monoclinic Sn4Sr2SbAs3 (Cm, monoclinic) was studied in PET-OMAD-S (machine-learned potential), where its transverse elastic wave velocity in the polycrystal equals 2.216 km s⁻¹ and its ΘD (elastic) equals 239.9 K.

monoclinic BiSrS2Cl (C2/m, monoclinic) was studied in hybrid DFT (HSE06), where its transverse elastic wave velocity in the polycrystal equals 1.396 km s⁻¹ and its ΘD (elastic) equals 150.7 K.

Within DFT (PBEsol), monoclinic Ga3BAsSb2P (Pm, monoclinic) is found to have a transverse elastic wave velocity in the polycrystal of 2.802 km s⁻¹ and a ΘD (elastic) of 331.0 K.

tetragonal intermetallic Y3LuZn2In2 (I4mm, tetragonal) was studied in SevenNet-l3i5 (machine-learned potential) (remark: doubtful: it relaxed to a cell whose proportions differ from the given one's by over 8%), where its transverse elastic wave velocity in the polycrystal equals 1.520 km s⁻¹ and its ΘD (elastic) equals 175.7 K.

monoclinic La3SrBa2N3O3 (Cm, monoclinic) was studied in MACE-MPA-0+D3(BJ) (machine-learned potential), where its transverse elastic wave velocity in the polycrystal equals 2.750 km s⁻¹ and its ΘD (elastic) equals 342.0 K.

Within DFT (r2SCAN), PbMgZn2Se2Te2 (Cm) is found to have a transverse elastic wave velocity in the polycrystal of 1.560 km s⁻¹ and a ΘD (elastic) of 171.8 K.

orthorhombic BiCd2Ca2K4Sb3 (Fmm2, orthorhombic) was studied in PET-MAD-S 1.6 (machine-learned potential), where its transverse elastic wave velocity in the polycrystal equals 1.815 km s⁻¹ and its ΘD (elastic) equals 183.0 K.

tetragonal iron platinum nickel nitride (FePtNi2N) (P4/mmm, tetragonal) was studied in DFT (PBEsol) (remark: not the ground state), where its transverse elastic wave velocity in the polycrystal equals 2.683 km s⁻¹ and its ΘD (elastic) equals 407.1 K.

tetragonal Al4GaIn3Sr2Ba2 (I4mm, tetragonal) was studied in PET-OMat-S (machine-learned potential), where its transverse elastic wave velocity in the polycrystal equals 1.924 km s⁻¹ and its ΘD (elastic) equals 205.3 K.

trigonal Al2InAs2Sb (P3m1, trigonal) was studied in PBEsol+D3(BJ), where its transverse elastic wave velocity in the polycrystal equals 2.556 km s⁻¹ and its ΘD (elastic) equals 287.5 K.

FeRu3Si4 (Im-3m) was studied in DFT (PBEsol), where its transverse elastic wave velocity in the polycrystal equals 3.770 km s⁻¹ and its ΘD (elastic) equals 550.0 K.

Within DFT (PBEsol), rhombohedral sodium gallium indium chloride (NaGaIn2Cl6) (R-3, rhombohedral) is found to have a transverse elastic wave velocity in the polycrystal of 1.308 km s⁻¹ and a ΘD (elastic) of 149.2 K.

Within DFT (PBEsol), In2Ga2N3As (Pmm2) is found to have a transverse elastic wave velocity in the polycrystal of 2.659 km s⁻¹ and a ΘD (elastic) of 353.9 K.

CaMg3H4As4 (P2) was studied in DFT (PBEsol), where its transverse elastic wave velocity in the polycrystal equals 2.118 km s⁻¹ and its ΘD (elastic) equals 266.5 K.

trigonal strontium osmium ruthenium oxide (SrOsRuO6) (P312, trigonal) was studied in SOGGA11, where its transverse elastic wave velocity in the polycrystal equals 2.355 km s⁻¹ and its ΘD (elastic) equals 319.7 K.

monoclinic GaHg2CuTe2S2 (C2, monoclinic) was studied in PET-OMat-S (machine-learned potential), where its transverse elastic wave velocity in the polycrystal equals 1.720 km s⁻¹ and its ΘD (elastic) equals 190.4 K.